DFT results

Within DFT-PBEsol, sodium hydride (NaH) (Fm-3m, cubic) (+2.4% [001] uniaxial strain) is found to have an electron effective mass of 0.46 electron masses.

Within DFT-PBE, SnHfSiO6 (P1, triclinic) is found to have an electron effective mass of 0.62 electron masses.

Within GFN1-xTB (tight binding), GeSi2N4 (Pm, monoclinic) is found to have an electron effective mass of 0.89 electron masses.

magnesium calcium oxide (Mg4CaO5) (Immm, orthorhombic) was studied in DFT (LDA), where its electron effective mass equals 0.37 electron masses.

Na3TaS4 (I-43m) was studied in DFT-PBEsol, where its electron effective mass equals 1.23 electron masses.

Within DFT-PBE, ScGa2AlO6 (Cm) (+1.5% biaxial strain in the (100) plane) is found to have an electron effective mass of 0.34 electron masses.

ordered SnS0.25Se0.25Te0.5 (Pm, monoclinic) was studied in r2SCAN+rVV10 (remark: doubtful), where its electron effective mass equals 0.14 electron masses.

ordered Mg0.75Zn0.25O (P3m1, trigonal) (+3% biaxial strain parallel to (11-20), zero out-of-plane strain) was studied in DFT-PBEsol, where its electron effective mass equals 0.29 electron masses.

Within DFT-r2SCAN, strontium gold oxide (SrAu2O4) (I4_1/a, tetragonal) is found to have an electron effective mass of 2.14 electron masses.

Within GLLB-SC, rock salt MgSe is found to have an electron effective mass of 0.33 electron masses.

Pb2ZrTiO6 (Pmm2) was studied in DFT-PBEsol (remark: doubtful), where its electron effective mass equals 1.00 electron masses.

Within PBE+D3(BJ), willemite-II Si3N4 is found to have an electron effective mass of 0.61 electron masses. Experiment gives Si3N4 (amorphous) an electron mass of 0.5 m_e (film, approximate value).